DFT results

| Compound | Symmetry | System | Theory | Remark | γ_surf [J/m²] | observed |
|---|---|---|---|---|---|---|
| Co2SrF6(111) slab | Cm | - | r2SCAN | - | 0.59 | - |
| BaCuSF | P4/nmm | (100) surface | r2SCAN | - | 0.54 | - |
| GeSi4H2(01-12) slab | P-3m1 | - | r²SCAN+D4 | - | 1.10 | - |
| ScTcC2 | R3m | (01-12) surface | r2SCAN | - | 2.37 | - |
| Ir5Ge2B | I4/mcm | (211) surface | r2SCAN | perhaps lowered by a distortion | 0.51 | - |
| Cu2SiSe3 | P1 | (010) surface | r2SCAN | - | 0.33 | - |
| Ga12PdY4(110) slab | Im-3m | - | r2SCAN | - | 1.11 | - |
| dicesium chromate(111) slab | Pnma | non-spin-polarized | r2SCAN | - | 0.26 | - |
| In3Se2 | R-3m | (10-17) surface | r²SCAN+rVV10 | - | 0.39 | - |
| MgCaGe3(110) slab | Pm-3n | - | r2SCAN | perhaps lowered by a distortion | 0.42 | - |
| Cd2CaSi2I6F8(0001) slab | P-3 | - | r2SCAN | - | 0.01 | - |
| magnesium aluminium oxide(001) slab | P4122 | - | r2SCAN | - | 1.80 | MgAl2O4 (spinel, Fd-3m): mean surface energy 1.8 J/m² (surface enthalpy, average over faces, derived indirectly, oxide melt solution calorimetry) |
| NbCu2AgTe4(102) slab | P-42m | - | r2SCAN | - | 0.49 | - |
| TiTaVIr3Ge2Bi | Cm | (010) surface | r2SCAN | - | 2.06 | - |
| Ga4NiTb(100) slab | Cmcm | non-spin-polarized | r2SCAN | - | 1.21 | - |
| Sr2SnO | Cmcm | (130) surface | r2SCAN | - | 0.65 | - |
| AlPtNb(10-13) slab | P63/mmc | - | r2SCAN | - | 1.80 | - |
| α-quartz BeF2 | P3121 | (20-21) surface | r²SCAN+rVV10 | - | 0.93 | - |
| PdAsO4(10-2) slab | P2/m | - | r2SCAN | - | 0.62 | - |
| Bi2SeCl(0001) slab | R-3m | - | r²SCAN+rVV10 | - | 0.11 | - |
| KBa12Sr3Ir8Ta8O48 | F-43m | (100) surface | r2SCAN | - | 1.35 | - |
| Ti2HfN3(101) slab | Pnma | - | r2SCAN | - | 1.82 | - |
| Bi3Rh(301) slab | Im-3 | - | r²SCAN+rVV10 | - | 0.94 | - |
| Au6Ti2Hf(310) slab | Immm | - | r2SCAN | - | 1.32 | - |